DFT results

We ran r2SCAN on cadmium hafnate [R-3] and found that its heat of formation is -2.76 eV per atom.
When LiBiO3 [R-3] is calculated with r2SCAN+rVV10, the heat of formation is -1.35 eV per atom.
When Pd4Bi [I4/m] is calculated with r2SCAN, the heat of formation is -0.21 eV per atom.
When LaNiSb [P63/mmc] is calculated with r2SCAN+rVV10, the heat of formation is -0.97 eV per atom.
We ran PBE on Ba2TaMo3P4 [P42/mcm] and found that its heat of formation is -0.72 eV per atom.
We ran r2SCAN+rVV10 on CuAu-I GaAlAs2 and found that its heat of formation is -0.52 eV per atom.
When Pt2Hg [Fd-3m] is calculated with PBE, the heat of formation is 0.13 eV per atom.
We ran PBE on Cs2Li5Pt10 [Amm2] and found that its heat of formation is -0.48 eV per atom.
We ran r2SCAN+U on Li3FeO4 [Cmmm] and found that its heat of formation is -1.73 eV per atom.
When ScVSb [Cmcm] is calculated with r2SCAN+rVV10, the heat of formation is -0.66 eV per atom.
We ran r2SCAN+rVV10 on TlGeS [P-3m1] and found that its heat of formation is -0.28 eV per atom.
We ran r2SCAN on Sm2PaPO4 [R-3m] and found that its heat of formation is -3.43 eV per atom.
When TlInF6 [R-3] is calculated with optB86b-vdW, the heat of formation is -2.21 eV per atom.
We ran r2SCAN on La4NiN [Cmcm] and found that its heat of formation is -0.57 eV per atom.
We ran r2SCAN+rVV10 on ThCu2Sb2 [P-3m1] and found that its heat of formation is -0.45 eV per atom.
When zirconium chloronitride [P4/nmm] is calculated with r2SCAN+D4, the heat of formation is -2.01 eV per atom.